crystal & symmetry & method & mean atoms-in-molecules (AIM) basin volume for La [Å³] & mean atoms-in-molecules (AIM) basin volume for Ti [Å³] & mean atoms-in-molecules (AIM) basin volume for Ir [Å³] & mean atoms-in-molecules (AIM) basin volume for Si [Å³] \\
\hline
La2TiIr3Si4 & #115 & r²SCAN & 19.9 & 11.2 & 24.5 & 14.3 \\